{"formula": "HfO2", "sg": "Pca21", "case": "Sc on Hf's site next to a vacancy of O, charge +2, spin 1/2, on the O site with 3 Hf at a mean 2.10 Å, about C1 symmetry, nucleus: O with 3 Hf at 2.03 to 2.26 Å, 2.54 Å from the atom with the most spin", "xc": "DD-PBE0 on HSE06 geometries", "remark": "the electron may be partly the host's own", "isotropic ¹⁷O hyperfine coupling a [MHz]": -16.0, "axial ¹⁷O hyperfine coupling b (A∥ = a + 2b) [MHz]": -19.9, "net spin on the atom (in its Voronoi cell) [electrons]": 0.117}